First-principles data

## methyl-terminated amorphous SiO₂ with residual OH (2.8 Si-CH₃ and 1.4 OH per nm²), a model of SiOCH, reaction O-H* + Ru(cymene)(chd) → O-Ru(chd)(cymene·H)* (Ru(cymene)(chd) = (1,3-cyclohexadiene)(p-cymene)ruthenium) at a full inhibitor layer of (dimethylamino)trimethylsilane (bound by SiMe3(NMe2) + H* → SiC3H9* + C2H7N; 0.7 per nm²), 1.45 nm² surface unit cell, gas-phase pressure of 10 Pa
transition-state theory on r2SCAN+rVV10 results
remark: not checked against measurements; an unconfirmed saddle; one patch of a glass that a learned potential made; the slab may have a lower form; with estimated vibrations
log10 of the pre-exponential factor for the reaction from the adsorbed state in s⁻¹ at 250 °C: 11.9
common logarithm of the forward reaction rate coefficient (per second, from the adsorbed state) at 250 °C: -8.8

## anatase titanium(IV) oxide [I4₁/amd], Cu replacing Ti, charge +1, spin 2, about Cs symmetry, nucleus: O with 1 Cu at 2.04 Å and 2 Ti at 2.08 to 2.15 Å, 2.04 Å from the atom with the most spin
HSE06 results
remark: a lower, rearranged state exists
¹⁷O A_iso: -21.1 MHz
anisotropic ¹⁷O hyperfine coupling constant b (A∥ = a + 2b): -30.2 MHz
oxygen-17 quadrupole coupling constant (QCC): -13.1 MHz
η_EFG: 0.11
atomic spin population (Voronoi partitioning): 0.993 electrons
s-orbital spin population in the atom's PAW sphere: 0.017 electrons

## a Si vacancy near the interface of SiO2 on 4H-SiC(11-20), 5.3 Å into the 4H-SiC from interface 2, at a site bonded to 4 C
HISS results
remark: one site in one model; a metastable level in HSE06; the defect moves or rebonds away from this site; the same calculation in HSE06 missed its lab check
thermodynamic charge-state transition energy (+1/-1) measured from the valence band top of 4H-SiC: 2.11 eV

## surface reaction BBr* + H* → HBr* + B* on the Mo(110) surface
rev-vdW-DF2 results
remark: not checked against measurements
energy of reaction with all species adsorbed separately: 1.67 eV